Simulation summary

gallium orthotantalate (Cmmm, No. 65), substitutional S impurity at the O site (next to 1 Ga and 2 Ta), 1 of 16 replaced
functional: HSE06 hybrid DFT
energy of substitution: 4.12 eV

Ru2ZnAl3 (P4/mmm), Ag substituting for Zn, 1 in 4
functional: rMS-RPBEl
remark: doubtful: it includes the strain energy of another functional's geometry
energy of substitution: 0.06 eV

Ga2Zr2Hf (P4/mbm, No. 127), substitutional Zn impurity at the Ga site, 1 of 12 replaced
functional: MACE-MPA-0 (machine-learned potential)
energy of substitution: 1.00 eV

B2 nickel monoaluminide, substitutional Ir impurity at the Ni site, 1 of 16 replaced
functional: SevenNet-0 (machine-learned potential)
energy of substitution: -0.52 eV

Ru4Zr5Sc (P4/mmm, No. 123), substitutional Na impurity at the Zr site (site 3 of 3), 1 of 20 replaced
functional: r2SCAN meta-GGA
energy of substitution: 2.73 eV

D019 WIr3 (P63/mmc), Y substituting for W, 1 in 6
functional: PET-OMAD-S (machine-learned potential)
energy of substitution: -0.59 eV

scandium monosulphide (P63/mmc, No. 194), substitutional Ti impurity at the Sc site, 1 of 18 replaced
functional: HSE06 hybrid DFT
remark: doubtful: it includes the strain energy of another functional's geometry
energy of substitution: 0.86 eV

Cu3Au-type Pt3Ti, substitutional Al impurity at the Pt site, 1 of 24 replaced
functional: HSE06 hybrid DFT
remark: doubtful: it includes the strain energy of another functional's geometry
energy of substitution: 0.52 eV

Ge2Si (C2221), Bi substituting for Ge (site 2 of 3), 1 in 32
functional: r²SCAN+SOC
remark: doubtful: it includes the strain energy of another functional's geometry
energy of substitution: 1.54 eV

Cu2Ag3 (I4/mmm, No. 139), substitutional Ni impurity at the Cu site, 1 of 10 replaced
functional: r2SCAN meta-GGA
energy of substitution: 0.29 eV

rock-salt CaO (Fm-3m), Bi substituting for Ca, 1 in 16
functional: DFT-LDA
remark: doubtful: it includes the strain energy of another functional's geometry
energy of substitution: 6.88 eV

La6BiSb3Te2 (P-1), Ba substituting for La (next to 1 Bi, 3 Sb and 2 Te), 1 in 18
functional: HSE06 hybrid DFT
energy of substitution: 0.38 eV

Al6Ag (R-3m, No. 166), substitutional Cd impurity at the Ag site, 1 of 4 replaced
functional: DFT-LDA
remark: doubtful: it includes the strain energy of another functional's geometry
energy of substitution: 0.49 eV

Ir2Mg2Si (C2/m, No. 12), substitutional Au impurity at the Ir site, 1 of 12 replaced
functional: DFT (PBEsol)
energy of substitution: 1.09 eV

B3 beryllium selenide, substitutional Te impurity at the Be site, 1 of 27 replaced
functional: DFT (PBEsol)
remark: doubtful
energy of substitution: 4.88 eV

ordered Mg0.25Cd0.25Hg0.5Te (R3m, No. 160), substitutional Zn impurity at the Cd site, 1 of 4 replaced
functional: r2SCAN meta-GGA
energy of substitution: 0.10 eV